With DFT (r2SCAN), we obtain for a (101)-oriented surface of Ta-Ir-Rh compound Ta3IrRh2 (space group P4/mmm) (thickness t = 5.5 Å) a surface energy of 2.85 J/m2.
With r2SCAN+D3(BJ)-ATM, we obtain for the (001) surface of SrYO (space group C2/m) (7.8 Å film) a surface energy of 0.72 J/m2.
With DFT (PBEsol), we obtain for the (100) surface of SrGeV2O8 (space group C2/m) (12.6 Å film) a surface energy of 1.75 J/m2.
Calculations on the (010) surface of α-RuP4 (space group P21/c) (4.7 Å film) with DFT (PBEsol) yield a surface energy of 1.60 J/m2.
With DFT (r2SCAN), we obtain for a (100)-oriented surface of La-Ni-In compound La2Ni2In (space group P4/mbm) (thickness t = 3.8 Å) a surface energy of 1.01 J/m2.
With r2SCAN+D4, we obtain for a (010)-oriented surface of Ga3Al2N2P3 (space group Cm) (thickness t = 5.3 Å) a surface energy of 1.22 J/m2.
With DFT (r2SCAN), we obtain for a (100)-oriented surface of Au-Sn compound AuSn (space group Pnma) (thickness t = 17.3 Å) (remark: doubtful) a surface energy of 0.72 J/m2.
With DFT (r2SCAN), we obtain for a (110)-oriented surface of vanadium niobium tantalum carbide (V2NbTa2C5) (space group I4/mmm) (thickness t = 8.7 Å) a surface energy of 1.40 J/m2.
Calculations on a (100)-oriented surface of hafnium tungsten oxide (HfWO4) (space group I4_1md) (thickness t = 10.2 Å) with DFT (r2SCAN) yield a surface energy of 1.16 J/m2.
With DFT (r2SCAN), we obtain for a (001)-oriented surface of sodium calcium tantalum oxide (Na3Ca2TaO6) (space group Fddd) (thickness t = 14.6 Å) a surface energy of 1.11 J/m2.
With PET-MAD-S 1.6 (machine-learned potential), we obtain for a (110)-oriented surface of MnP-type PdSn (thickness t = 5.0 Å) a surface energy of 1.03 J/m2.
Calculations on a (110)-oriented surface of potassium rhenium hydride (K3ReH6) (space group Fm-3m) (thickness t = 9.0 Å) with DFT (LDA) (remark: doubtful: it includes the strain energy of another functional's geometry) yield a surface energy of 0.34 J/m2.
Calculations on a (001)-oriented surface of rock salt AgCl (thickness t = 10.9 Å) with TPSS (remark: doubtful: it includes the strain energy of another functional's geometry) yield a surface energy of 0.10 J/m2.
With DFT (r2SCAN), we obtain for a (010)-oriented surface of In3AsS3 (space group Cm) (thickness t = 10.1 Å) a surface energy of 0.44 J/m2.
With SevenNet-0 (machine-learned potential), we obtain for a (11-20)-oriented surface of rubidium cobalt bismuth chloride (RbCoBiCl6) (space group P312) (thickness t = 6.7 Å) a surface energy of 0.05 J/m2.
With HISS, we obtain for a (100)-oriented surface of Sr-Ag-Zn-In compound SrAgZn2In (space group Imm2) (thickness t = 6.5 Å) (remark: doubtful: it includes the strain energy of another functional's geometry) a surface energy of 0.75 J/m2.
With HISS, we obtain for a (11-20)-oriented surface of strontium magnesium arsenide (SrMg2As2) (space group P-3m1) (thickness t = 13.2 Å) (remark: doubtful: it includes the strain energy of another functional's geometry) a surface energy of 0.86 J/m2.
With DFT (PBEsol), we obtain for a (110)-oriented surface of Ti-Rh compound TiRh8 (space group I4/mmm) (thickness t = 11.4 Å) a surface energy of 2.62 J/m2.
Calculations on a (001)-oriented surface of rutile HfO2 (thickness t = 4.8 Å) with LAK (remark: doubtful: it includes the strain energy of another functional's geometry) yield a surface energy of 2.60 J/m2.
With DFT (PBEsol), we obtain for a (110)-oriented surface of Ti-Mn-Ir compound Ti4MnIr (space group P4/mmm) (thickness t = 8.5 Å) a surface energy of 2.16 J/m2.
Calculations on a (100)-oriented surface of beryllium cadmium telluride (BeCd3Te4) (space group I-42m) (thickness t = 15.7 Å) with DFT (PBEsol) yield a surface energy of 0.72 J/m2.
With optB86b-vdW, we obtain for the (100) surface of RhAgTe4 (space group P2/m) (20.5 Å film) (remark: doubtful: it includes the strain energy of another functional's geometry) a surface energy of 0.47 J/m2.
With vdW-DF3-opt1, we obtain for a (11-20)-oriented surface of calcium lanthanum palladium arsenide (CaLaPd2As2) (space group P-3m1) (thickness t = 8.6 Å) (remark: doubtful: it includes the strain energy of another functional's geometry) a surface energy of 1.32 J/m2.
Calculations on a (100)-oriented surface of lead tin sulfide (Pb2SnS3) (space group Imm2) (thickness t = 8.3 Å) with hybrid DFT (HSE06) yield a surface energy of 0.17 J/m2.
Calculations on a (100)-oriented surface of high-pressure UO3 (thickness t = 7.8 Å) with SevenNet-l3i5 (machine-learned potential) yield a surface energy of 0.55 J/m2.
With optB88-vdW, we obtain for a (11-20)-oriented surface of yttrium rhodium aluminum germanide (YRhAl4Ge2) (space group R-3m) (thickness t = 10.2 Å) (remark: doubtful: it includes the strain energy of another functional's geometry) a surface energy of 1.34 J/m2.
Calculations on a (11-20)-oriented surface of Nb-Au compound NbAu2 (space group P6/mmm) (thickness t = 4.6 Å) with HISS (remark: doubtful: it includes the strain energy of another functional's geometry) yield a surface energy of 1.60 J/m2.
Calculations on a (001)-oriented surface of iridium indium oxide (IrInO4) (space group P2/c) (thickness t = 10.6 Å) with SCAN+rVV10 (remark: doubtful: it includes the strain energy of another functional's geometry) yield a surface energy of 1.58 J/m2.
With hybrid DFT (HSE06), we obtain for a (0001)-oriented surface of hcp Ca (thickness t = 16.0 Å) (remark: doubtful: it includes the strain energy of another functional's geometry) a surface energy of 0.46 J/m2.
Calculations on a (11-20)-oriented surface of RbLiGeF6 (space group P312) (thickness t = 7.8 Å) with HISS+SOC (remark: doubtful: it includes the strain energy of another functional's geometry) yield a surface energy of 0.62 J/m2.
With DFT (r2SCAN), we obtain for a (100)-oriented surface of Ca-Mg-Ni compound Ca2MgNi2 (space group Immm) (thickness t = 8.3 Å) a surface energy of 0.97 J/m2.
Calculations on a (100)-oriented surface of Fe-Pd-Ni compound FePdNi3 (space group P-1) (thickness t = 8.2 Å) with EAM (force field) yield a surface energy of 1.92 J/m2.